DFT results

When a neutral Se vacancy (site 3 of 3) in Ga2Se3 in C2/m (30-atom cell) is calculated with SOGGA11, the computed widest gap near the Fermi level is 1.606 eV and the computed gap between filled and empty levels is 1.606 eV. Measurements on undoped Ga2Se3 (β, Cc) find a band gap of 1.98 eV (300 K, indirect, optical absorption).
We ran B1WC on the Pd_Si defect in Si₂CN₄ in Pc (1 in 8) and found that its computed widest gap near the Fermi level is 2.456 eV and its computed gap between filled and empty levels is 1.369 eV.